Computed values

Q: What does r2SCAN meta-GGA give for InAlAsSb (Pmm2, orthorhombic) (-1.2% uniaxial strain along [010])?
A: The frequency of the lowest Γ-point optical mode (negative values denote imaginary frequencies) is 36.53 cm⁻¹.

Q: What does DFT (PBEsol) give for AgHgPTe$_{4}$ (Pc, monoclinic)?
A: The frequency of the lowest Γ-point optical mode (negative values denote imaginary frequencies) is 23.57 cm⁻¹.

Task: estimate the DFT-LDA result for Cu$_{2}$AgZn (P4/mmm, tetragonal) (on the lattice of Pd2AgZn).
Answer: frequency of the lowest Γ-point optical mode (negative values denote imaginary frequencies) 95.65 cm⁻¹

Task: estimate the EAM (force field) result for Ta$_{2}$Cu (I4/mmm, tetragonal) (on the lattice of Ta2Pt) (remark: doubtful: it relaxed to a cell whose proportions differ from the given one's by over 8%).
Answer: frequency of the lowest Γ-point optical mode (negative values denote imaginary frequencies) 58.55 cm⁻¹